DFT-HSE06 run on boron nitride [F-43m, cubic], v_N-H_i pair, charge +1, spin 1/2, about C3v symmetry, nucleus: N with 4 B at 1.54 to 1.56 Å, 2.21 Å from the atom with the most spin, mean of 3 alike finished: smallest-magnitude principal value of the ¹⁴N hyperfine tensor = 3.17 MHz, ¹⁴N HFC principal value A_ii (second largest in magnitude) = 3.25 MHz, largest-magnitude principal component of the nitrogen-14 hyperfine interaction = 6.10 MHz, core-polarization correction to the ¹⁴N Fermi-contact hyperfine coupling = -0.53 MHz
DFT-HSE06 run on 2H-aluminum nitride, Y_Al-v_N pair, charge -1, spin 1, about Cs symmetry, nucleus: N with 4 Al at 1.91 to 1.95 Å and 1 Y at 2.89 Å, 2.89 Å from the atom with the most spin (remark: the ground state is unsure) finished: smallest-magnitude principal value of the ¹⁴N hyperfine tensor = 9.42 MHz, ¹⁴N HFC principal value A_ii (second largest in magnitude) = 9.82 MHz, largest-magnitude principal component of the nitrogen-14 hyperfine interaction = 12.3 MHz, core-polarization correction to the ¹⁴N Fermi-contact hyperfine coupling = -0.84 MHz
DFT-HSE06 run on β-silicon nitride, Pd_Si, charge +1, spin 1/2, about Cs symmetry, nucleus: N with 3 Si at 1.73 to 1.74 Å, 4.51 Å from the atom with the most spin, mean of 2 alike finished: smallest-magnitude principal value of the ¹⁴N hyperfine tensor = 1.91 MHz, ¹⁴N HFC principal value A_ii (second largest in magnitude) = 1.98 MHz, largest-magnitude principal component of the nitrogen-14 hyperfine interaction = 7.98 MHz, core-polarization correction to the ¹⁴N Fermi-contact hyperfine coupling = -1.92 MHz
DFT-HSE06 run on wurtzite gallium(III) nitride, Ca_Ga-Sn_Ga pair, charge +1, spin 1/2, about C1 symmetry, nucleus: N with 3 Ga at 1.95 to 1.99 Å and 1 Ca at 2.24 Å, with the most spin finished: smallest-magnitude principal value of the ¹⁴N hyperfine tensor = -7.12 MHz, ¹⁴N HFC principal value A_ii (second largest in magnitude) = -7.17 MHz, largest-magnitude principal component of the nitrogen-14 hyperfine interaction = 101 MHz, core-polarization correction to the ¹⁴N Fermi-contact hyperfine coupling = -36.6 MHz
DFT-HSE06 run on Si2N2O [Cmc21], Co on Si's site, charge +1, spin 3, about C1 symmetry, nucleus: N with 2 Si at 1.72 to 1.73 Å and 1 Co at 1.80 Å, 1.8 Å from the atom with the most spin finished: smallest-magnitude principal value of the ¹⁴N hyperfine tensor = 2.24 MHz, ¹⁴N HFC principal value A_ii (second largest in magnitude) = 5.90 MHz, largest-magnitude principal component of the nitrogen-14 hyperfine interaction = 9.72 MHz, core-polarization correction to the ¹⁴N Fermi-contact hyperfine coupling = -3.90 MHz